Calculated properties

With RPBE//r²SCAN+rVV10, we obtain for the reaction La-O-H* + SiH(NMe2)3 → La-O-SiH(NMe2)2* + HNMe2 (next cycle's ligand exchange; following O-H* + LaCp3 → O-La(C5H5)2* + CpH and then O-La(C5H5)2* + H2O → O-La(C5H5)(OH)* + CpH and then O-La(C5H5)(OH)* + H2O → O-La(OH)2* + CpH; the grafted La is bonded to two O and two OH of the surface) on α-cristobalite SiO2(101) with 4.9 single silanols per nm² (1.63 nm² cell) (remark: not checked against measurements; the reference surface relaxed to a lower form; the starting fragment isn't quite the equation's) an E_ads before reaction (negative = bound) of 0.05 eV and a net energy change from isolated reactants to isolated products of -0.61 eV.